First-principles data

r2SCAN gives palladium at the zinc position (Pd_{Zn}) in kesterite CZGeS [I-4] (1 in every 5 substituted) a net spin moment of the cell of 1.999 μB and a largest spin moment on one atom of 0.629 μB.
r2SCAN gives the neutral aluminum vacancy (V_{Al}) in rhombohedral yttrium scandium aluminum nitride (YSc2AlN4) [R-3m] (cell size N_atoms = 32) (remark: doubtful: the moment doesn't fit the electron count, so bands are partly filled on this k-mesh) a net spin moment of the cell of 2.663 μB and a largest spin moment on one atom of 0.354 μB.
r2SCAN+rVV10 gives neutral antisite selenium on the antimony sublattice (Se_{Sb}) (site 1 of 2) in triclinic K2Sb2SeTe3 [P1] (cell size N_atoms = 32) a net spin moment of the cell of 1 μB and a largest spin moment on one atom of 0.215 μB.
PBEsol predicts that molybdenum at the calcium position (Mo_{Ca}) in lakargiite (calcium zirconium trioxide) (1 in every 8 substituted) has a net spin moment of the cell of 4 μB and a largest spin moment on one atom of 2.254 μB.